[DFT-r2SCAN] NaPa(AsO4)2 (I-4m2): computed least direct gap = 3.36 eV, computed band gap with spin-orbit coupling = 3.10 eV
[DFT-r2SCAN] MgIr₅ (R32, #155): mean interband ε2 from 800 to 2500 nm = 76